Compound; Symmetry; Case; Method; Remark; Result
Sr2Al3Sn; R-3m; -; SCAN; -; average DOS within approximately ±0.4 eV of the Fermi level 0.401 states/eV per atom
InGa2AlAs4; Pmm2; neutral Ga vacancy (site 1 of 2), 32-atom cell; HSE06; doubtful: a missing or small moment may come from starting with too little spin, or none; "calculated max. energy gap near E_F 0.949 eV; calculated HOMO-LUMO gap 0.000 eV; net spin magnetization integrated over the cell 0.000 μ_B; largest atomic spin magnetic moment 0.000 μ_B"
Mg3ZrPt2; Pmc21; neutral C at an interstitial site, 24-atom host supercell, chemical potentials taken from the elemental phases; LDA; doubtful: it includes the strain energy of another functional's geometry; formation enthalpy 0.8 eV
PbPoMnO6; P312; neutral O self-interstitial, 27-atom host supercell; PBEsol+U; -; "net spin magnetization integrated over the cell 11 μ_B; largest atomic spin magnetic moment 2.955 μ_B"
Ti6GaN; -; (11-20) film, slab thickness of about 12 Å, indexed in the ordered cell, Ti atoms nearest the surface replaced with Hf; r2SCAN; -; work function φ 3.6 eV
BiYO3; Pna21; -; r2SCAN; -; electron effective mass 1.28 m_e
scheelite-type lanthanum orthoarsenate; -; substitutional Sb impurity at the As site, 1 in every 10 substituted; PBEsol+D3(BJ); doubtful: it includes the strain energy of another functional's geometry; energy of substitution 0.4 eV
CuSbS2 (copper antimony disulphide); C2/c; (110) face, 9.8 Å slab; PBEsol; -; "mean nearest-neighbor separation 2.299 Å; slab thickness d between the centres of the outermost atoms 7.957 Å; minimum distance between any two atoms 2.186 Å"
Rh3In; I4/mmm; (100) face, 7.9 Å slab; MS0; -; work function φ 4.8 eV
Ag2Al2TeSe3; Fmm2; -; HSE06; -; "mass density 5.045 g/cm³; mean nearest-neighbor separation 2.502 Å; length of lattice vector a 7.953 Å; b-axis length 8.172 Å; cell parameter along the c axis 12.85 Å; mean Se–neighbor distance (4 nearest neighbors) 2.545 Å"
SrZn; Pnma; (001) surface, 9.3 Å film; HSE06; -; work function φ 2.7 eV
MoBiO4; Pnc2; (010) face, 5.4 Å slab; optB86b-vdW; doubtful: it includes the strain energy of another functional's geometry; surface energy per unit area 0.6 J/m²